optB88-vdW//rev-vdW-DF2 gives the reaction BF2* → BF* + F* on Mo(321) (remark: the same calculation in rev-vdW-DF2 missed its lab check) an activation energy (E_a) relative to the adsorbed reactant state of 0.14 eV. optB88-vdW//rev-vdW-DF2 gives SiClF2(a) → SiF2(a) + Cl(a) on the Si-terminated (112) face of the tetragonal polymorph of MoSi2 (remark: the same calculation in rev-vdW-DF2 missed its lab check; the saddle has no imaginary mode on a rigid slab) an activation energy (E_a) relative to the adsorbed reactant state of 0.31 eV. r²SCAN+rVV10//rev-vdW-DF2 predicts that the reaction SiFI* → SiI* + F* on Si-terminated TaSi2(10-12) (remark: the same calculation in rev-vdW-DF2 missed its lab check; the surface itself rearranges) has an activation energy (E_a) relative to the adsorbed reactant state of 0.36 eV. RPBE//rev-vdW-DF2 predicts that SiH2CH3(ads) → SiHCH3(ads) + H(ads) on the Ni(111) surface has an activation energy (E_a) relative to the adsorbed reactant state of 0.02 eV. r²SCAN+rVV10//rev-vdW-DF2 gives the dissociation of adsorbed Ta(CH3)2 to adsorbed Ta(CH3) and CH3 on N-terminated ε-TaN(10-11) (remark: the same calculation in rev-vdW-DF2 missed its lab check) an activation energy (E_a) relative to the adsorbed reactant state of 0.71 eV. optB88-vdW//rev-vdW-DF2 predicts that dissociation of adsorbed PH3 into PH2* and H* on Al-terminated θ-CuAl2(001) (remark: the same calculation in rev-vdW-DF2 missed its lab check) has an activation energy (E_a) relative to the adsorbed reactant state of 0.58 eV and an apparent activation energy relative to the gas-phase reactant of 0.05 eV. rev-vdW-DF2 predicts that the elementary step Rh(CH2CHCHCH)* + * → Rh* + CH2CHCHCH* on Rh(111) (remark: this method missed its lab check) has an activation energy (E_a) relative to the adsorbed reactant state of 0.53 eV. r²SCAN+rVV10//rev-vdW-DF2 predicts that the reaction Ru(C6H6)(chd)* → Ru(cyclo[CCHCHCHCHCH])(chd)* + H* on Ru(0001) precovered with 1.3 C6H6 per nm² (1.59 nm² cell, chd: 1,3-cyclohexadiene) (remark: the same calculation in rev-vdW-DF2 missed its lab check on clean surfaces' barriers; the barrier may be too high, as the path starts above the reactants' lowest state) has an activation energy (E_a) relative to the adsorbed reactant state of 0.66 eV and a reverse reaction barrier with respect to separately adsorbed products of 3.25 eV. r²SCAN+rVV10//rev-vdW-DF2 predicts that the reaction AlH2* → AlH* + H* on Al/Ir-terminated IrAl(110) (remark: the same calculation in rev-vdW-DF2 missed its lab check; a bond is so stretched that an adsorbate may be little more than its pieces) has an activation energy (E_a) relative to the adsorbed reactant state of 0.18 eV. r²SCAN+rVV10//rev-vdW-DF2 predicts that the elementary step C2* → 2C* on silicon-terminated NbSi2(10-12) (remark: the same calculation in rev-vdW-DF2 missed its lab check; the saddle has no imaginary mode on a rigid slab) has an activation energy (E_a) relative to the adsorbed reactant state of 1.54 eV. optB88-vdW//rev-vdW-DF2 predicts that SiClCH3* dissociation to CH3* + SiCl* on Si-terminated WSi2(112) (tetragonal phase) (remark: the same calculation in rev-vdW-DF2 missed its lab check; the surface itself rearranges; a much lower path may exist) has an activation energy (E_a) relative to the adsorbed reactant state of 1.37 eV. r²SCAN+rVV10//rev-vdW-DF2 gives the reaction HMe-amd* → Me-amd* + H* on Co/Si-terminated CoSi(100) (HMe-amd: N,N'-dimethylacetamidine, Me-amd: N,N'-dimethylacetamidinate) (remark: the same calculation in rev-vdW-DF2 missed its lab check; the slab's lower magnetic state isn't used) an activation energy (E_a) relative to the adsorbed reactant state of 0.66 eV and an apparent activation energy relative to the gas-phase reactant of -1.50 eV. RPBE//rev-vdW-DF2 gives the reaction W(C2H5)Cl4* → W(C2H4)Cl4* + H* on W(110) an activation energy (E_a) relative to the adsorbed reactant state of 1.20 eV. rev-vdW-DF2 predicts that the decomposition of adsorbed BH2OCH(CH2N(CH3)2)(CH3) to adsorbed 1-dimethylamino-2-propoxide and adsorbed BH2 on Cu(111) (dmap: 1-dimethylamino-2-propoxide) (remark: this method missed its lab check) has an activation energy (E_a) relative to the adsorbed reactant state of 1.16 eV and an apparent activation energy relative to the gas-phase reactant of 0.57 eV. RPBE//rev-vdW-DF2 gives CH3NCCH2* dissociation into CH3N* and CH2C* on the Al/Sc-terminated Al3Sc(111) surface an activation energy (E_a) relative to the adsorbed reactant state of 1.11 eV and an apparent activation energy relative to the gas-phase reactant of -0.29 eV. optB88-vdW//rev-vdW-DF2 gives the dissociation of Ni(CH3N(CH3)CHCH(CH3)O)* into Ni* and CH3N(CH3)CHCH(CH3)O* on Si-terminated NiSi2(111) (remark: the same calculation in rev-vdW-DF2 missed its lab check) an activation energy (E_a) relative to the adsorbed reactant state of 0.61 eV. rev-vdW-DF2 gives the reaction Ir(MeCp)(chd)* → Ir(cyclo[C(CH2)CHCHCHCH])(chd)* + H* on Ir(111) precovered with 3.7 NH per nm² (1.61 nm² cell, chd: 1,3-cyclohexadiene) (remark: this method missed its lab check on clean surfaces' barriers; the search may have missed a lower arrangement of the layer) an activation energy (E_a) relative to the adsorbed reactant state of 1.11 eV. RPBE//rev-vdW-DF2 gives H loss from adsorbed Mo(NH2)Br3 to give Mo(NH)Br3* and H* on β-Mo2N(001) with Mo/N termination an activation energy (E_a) relative to the adsorbed reactant state of 1.38 eV. rev-vdW-DF2 gives the decomposition of chemisorbed or physisorbed Ti(NH3)I to surface-bound Ti(NH3) and I on N/Ti-terminated TiN(100) (remark: this method missed its lab check; the top lies below the separated reactants or products) an activation energy (E_a) relative to the adsorbed reactant state of 0.62 eV. rev-vdW-DF2 gives the reaction Al(C2H5)2F* → Al(C2H5)2* + F* on Al/Rh-terminated RhAl(110) (remark: this method missed its lab check) an activation energy (E_a) relative to the adsorbed reactant state of 0.87 eV and an apparent activation energy relative to the gas-phase reactant of -1.03 eV. optB88-vdW//rev-vdW-DF2 predicts that the dissociation NiI* → Ni* + I* on Ni/Si-terminated NiSi(111) (remark: the same calculation in rev-vdW-DF2 missed its lab check) has an activation energy (E_a) relative to the adsorbed reactant state of 0.43 eV. rev-vdW-DF2 gives the reaction SiCl2N(CH3)2* → N(CH3)2* + SiCl2* on Si-terminated TiSi(210) (axes b < c < a) (remark: this method missed its lab check) an activation energy (E_a) relative to the adsorbed reactant state of 0.72 eV. rev-vdW-DF2 predicts that the reaction Al(C2H5)3Br* → Al(C2H5)3* + Br* on Al-terminated γ-TiAl(110) (remark: this method missed its lab check) has an activation energy (E_a) relative to the adsorbed reactant state of 0.43 eV. rev-vdW-DF2 gives the reaction Al(CH3CH(CH2)CH3)2Br* → Al(CH3CH(CH2)CH3)2* + Br* on Al-terminated Al3Ta(110) (remark: this method missed its lab check) an activation energy (E_a) relative to the adsorbed reactant state of 0.28 eV and an apparent activation energy relative to the gas-phase reactant of -1.46 eV.